Computed values

r2SCAN meta-GGA predicts that Mn substituting for Rh in L12 TaRh3 (Pm-3m) (1 in 24) has a density of states N(E) averaged over approximately E_F ± 0.4 eV of 0.551 states/eV per atom, a spin polarisation near the Fermi level of 5.72 %, a net μ_spin per cell of 3.133 μ_B and a maximum site-projected spin moment of 3.676 μ_B.